Calculated properties

[optB86b-vdW] BaSeSO6 (space group R3) (remark: doubtful: it includes the strain energy of another functional's geometry): energy of mixing from BaS2O6 and BaSe2O6 in the R3 structure = 1.146 meV/atom